Computed values

Compound; Space group; Case; Theory; Calculated smallest direct gap [eV]
CN; No. 58; -4.5% isotropic strain within the (010) plane; PBEsol+D3; 4.799